{"compound": "LiAlO2", "space_group": "P41212", "system": "(001) surface, 14.1 Å film", "method": "GGA-PBEsol", "surface energy per unit area [J/m^2]": 1.69}
{"compound": "InGa3N4", "space_group": "Cm", "method": "r²SCAN", "In–neighbour distance averaged over the 4 closest atoms [Å]": 2.123}
{"compound": "MnPtNi6 intermetallic", "space_group": "#123", "method": "r²SCAN", "net magnetic moment μ [μB per atom]": 1.09}
{"compound": "Al2NP", "space_group": "R3m", "system": "neutral N interstitial, 28-atom cell", "method": "GGA-PBE", "remark": "doubtful: the moment doesn't fit the electron count, so bands are partly filled on this k-mesh", "total magnetization of the cell [Bohr magnetons]": 0.552, "maximum site-projected spin moment [Bohr magnetons]": 0.047}
{"compound": "cobalt gold silicide CoAuSi2", "space_group": "#31", "system": "(010) facet, t_film = 5.5 Å", "method": "GGA-PBEsol", "mean density of states in a window of roughly ±0.2 eV centred on E_F [states/eV per atom]": 0.768}
{"compound": "B27-TiB", "system": "(010) facet, t_film = 7.6 Å", "method": "GGA-PBEsol", "electron work function [eV]": 3.93}
{"compound": "LaY2Al3O9", "space_group": "P-3m1", "method": "SevenNet-0 (machine-learned potential)", "remark": "doubtful: the cell and its end members may not have kept one structure", "ΔE_mix vs. Pm-3m LaAlO3 and Pm-3m YAlO3 [meV atom⁻¹]": 1.558}
{"compound": "AuCuSnBi intermetallic", "space_group": "#156", "system": "(11-20) facet, t_film = 4.4 Å", "method": "GGA-PBE", "electron work function [eV]": 4.26}
{"compound": "Mg4SSe3", "space_group": "P-6m2", "system": "(11-20) surface, 8.9 Å film", "method": "HSE06@PBE", "ionization potential (IP) [eV]": 6.05}
{"compound": "BiSbSeTe2", "system": "point defect Pb_Bi in a sheet, 1 of 4 replaced", "method": "GGA-PBE", "unit-cell edge length a [Å]": 4.291, "unit-cell parameter b [Å]": 7.428, "thickness between the outermost atoms [Å]": 7.218, "average distance from the dopant site to its 6 nearest neighbors [Å]": 3.120, "change in the in-plane area per atom [%]": 0.182}
{"compound": "chalcopyrite AgInSe2", "space_group": "#122", "system": "(110) facet, t_film = 6.4 Å", "method": "r²SCAN", "EA [eV]": 4.16}
{"compound": "phenacite-type Ge3N4", "system": "neutral point defect V_Ge, 28-atom simulation cell", "method": "PBE0", "calculated highest occupied to lowest unoccupied eigenvalue gap [eV]": 2.200, "total magnetization of the cell [Bohr magnetons]": 4, "maximum site-projected spin moment [Bohr magnetons]": 0.639}
{"compound": "stannite Cu2ZnGeS4", "space_group": "I-42m", "system": "neutral Cu interstitial, 32-atom cell, from the pure elements", "method": "optB88-vdW", "remark": "doubtful: it includes the strain energy of another functional's geometry", "energy of formation [eV]": 2.09}
{"compound": "HfSiTe", "space_group": "P4/nmm", "system": "(100) surface, 9.1 Å film", "method": "WC", "electron work function [eV]": 4.25}
{"compound": "Ni2GeSi", "space_group": "P21/m", "system": "(001) surface, 11.3 Å film", "method": "GGA-PBEsol", "mean density of states in a window of roughly ±0.2 eV centred on E_F [states/eV per atom]": 0.438}
{"compound": "ordered Ge0.5Si2.5N4", "space_group": "#6", "method": "GGA-PBE", "formation enthalpy [eV/atom]": -0.87}